{"formula": "HfNi3Si2", "sg": "C2/m", "case": "(100) surface", "xc": "r2SCAN", "remark": "on the second side of (100), nearest to Ni", "energy of H2O's fragments side by side in r2SCAN [eV]": -2.52}
{"formula": "Hf2CS MAX phase (0001)", "xc": "r2SCAN", "remark": "on (0001), O next to Hf, H to S", "energy of H2O's fragments side by side in r2SCAN [eV]": -2.10}